Formula	System	Method	Remark	Energy change on ligand uptake [eV]
alpha-AlF3 (01-12) slab with one surplus AlF3 formula unit on the surface	reaction Al* + F* + HCl(g) → AlCl* + HF(g) at the added Al atom (originally bonded to 5 F), lateral cell area of 1.92 nm²	RPBE//r2SCAN+rVV10	not checked against measurements	0.30
Cl-terminated m-HfO2(-111) (9.2 Cl nm⁻²)	reaction HfH3* + Cl* + H2(g) → HfH4* + HCl(g) at a top Hf atom (originally bonded to 4 O and 3 Cl), lateral cell area of 1.31 nm²	ωB97M-V//r2SCAN+rVV10	not checked against measurements; includes the strain of a crowded layer; may include a rearrangement of the surface	1.81
HfO2(-111) (monoclinic, fluorinated surface, 18.3 F/nm²)	reaction Hf(Me2amd)* + F* + H(Me2amd)(g) → Hf(Me2amd)2* + HF(g) (Me2amd = N,N'-dimethylacetamidinate) at a top Hf atom (originally bonded to already come out onto the surface, 6.3 Å from its site, and has 6 F), with surface reconstruction, 1.31 nm² surface cell	HSE06-D3(BJ)//r2SCAN+rVV10	not checked against measurements; includes a rearrangement of the surface; the surface has many rebuilt forms, and lower ones may exist; the surface is metastable, as it has a lower form	-0.84
amorphous Al2O3 with 7.2 F per nm²	reaction Al* + F* + HCl(g) → AlCl* + HF(g) at a top Al atom (originally bonded to 2 O and 2 F), 1.11 nm² cell	RPBE//r2SCAN+rVV10	not checked against measurements; one patch of a glass that a learned potential made; the surface is metastable, as it has a lower form	0.29
YF3(010) surface	reaction Y* + PMe3(g) → Y(PMe3)* at a top Y atom (originally bonded to 8 F), lateral cell area of 1.66 nm²	rev-vdW-DF2//r2SCAN+rVV10	not checked against measurements	-0.93
SnF4(001)	reaction Sn* + F* + Hacac(g) → Sn(acac)* + HF(g) at a top Sn atom (originally bonded to 6 F), 1.65 nm² cell	r2SCAN+rVV10	not checked against measurements	-0.60
(010) surface of fluorinated β-Ga2O3, 11.6 F atoms/nm²	reaction Ga(CH3COO)* + F* + CH3COOH(g) → Ga(CH3COO)2* + HF(g) at a top Ga atom (originally bonded to 3 F and 2 O), lateral cell area of 1.37 nm²	HSE06-D3(BJ)//r2SCAN+rVV10	not checked against measurements; a state may be metastable; the surface is metastable, as it has a lower form	-0.68
α-cristobalite SiO2(101) with an F coverage of 4.9 nm⁻²	reaction Si* + F* + H(Me2amd)(g) → Si(Me2amd)* + HF(g) (Me2amd = N,N'-dimethylacetamidinate) at a top Si atom (originally bonded to 3 O and 1 F), lateral cell area of 1.63 nm²	r2SCAN+rVV10	not checked against measurements	0.78
HfF4(100) surface	reaction HfBr2* + F* + SiBr4(g) → HfBr3* + SiFBr3(g) at a top Hf atom (originally bonded to 6 F), lateral cell area of 1.52 nm²	RPBE//r2SCAN+rVV10	not checked against measurements; a state may be metastable	0.47
a-GaF3	reaction GaCl2* + F* + HCl(g) → GaCl3* + HF(g) at a top Ga atom (originally bonded to 5 F), lateral cell area of 1.39 nm²	r2SCAN+rVV10	not checked against measurements; a state may be metastable; one site of one small amorphous model	0.05
(-111) face of β-ZrF4	reaction Zr(OCH3)* + F* + CH3OH(g) → Zr(OCH3)2* + HF(g) at a top Zr atom (originally bonded to 6 F), lateral cell area of 1.80 nm²	RPBE//r2SCAN+rVV10	not checked against measurements	0.75
a-HfF4	reaction Hf(acac)2* + F* + Hacac(g) → Hf(acac)3* + HF(g) at a top Hf atom (originally bonded to 6 F), lateral cell area of 1.39 nm²	HSE06-D3(BJ)//r2SCAN+rVV10	not checked against measurements; a state may be metastable; crowded by its periodic images; includes a rearrangement of the surface; one site of one small amorphous model	0.41
clean (10-10) facet of wurtzite-structure ZnO	reaction Zn* + CH3COOH(g) → Zn(CH3COO)* + H* (on O) at a top Zn atom (originally bonded to 3 O), lateral cell area of 1.34 nm²	RPBE//r2SCAN+rVV10	not checked against measurements	-1.50
fluorinated bixbyite In2O3(111), F areal density 3.4 × 10¹⁴ cm⁻²	reaction In* + PMe3(g) → In(PMe3)* at a top In atom (originally bonded to 3 O and 3 F), lateral cell area of 1.78 nm²	RPBE//r2SCAN+rVV10	not checked against measurements; a state may be metastable	-0.15
bare bixbyite-type Y2O3(111)	reaction Y* + CH3OH(g) → Y(OCH3)* + H* (on O) at a top Y atom (originally bonded to 5 O), lateral cell area of 1.94 nm²	r2SCAN+rVV10	not checked against measurements; a state may be metastable	-0.67